First-principles data

| formula | symmetry | functional | average electron effective mass [m_0] |
|---|---|---|---|
| SrAgScTe2Se | Cmcm | r²SCAN+rVV10 | 0.69 |
| RbLaMo2O8 | P4/nnc | r2SCAN | 5.70 |
| monoclinic Pb2CdO2Cl2 | C2/m | r²SCAN+rVV10 | 0.53 |
| MgMnGaO4 | P4122 | r²SCAN+U | 4.70 |
| orthorhombic tantalum pentafluoride | Pnma | r²SCAN+rVV10 | 4.30 |
| monoclinic Cu2MoO4(SeO3) | P2_1/c | r²SCAN+rVV10 | 10.00 |
| monoclinic NaCr2RhO8 | C2/m | r2SCAN | 1.30 |
| tetragonal Ca2FeAlPO3 | P4/nmm | HSE06 | 0.79 |